First-principles data

| Compound | Space group | Functional | Result |
|---|---|---|---|
| TiP-type HfAs | - | r2SCAN | atomic volume 19.8 Å3/atom |
| Ca2Fe2TaN5 | C2 | HSE06 | atomic volume 11.8 Å3/atom |
| WSb2Se5 | No. 1 | r2SCAN+rVV10 | formation energy from the elements -0.37 eV atom⁻¹ |
| KMnGa3 | Pm-3m | r2SCAN | incompressibility 55 GPa |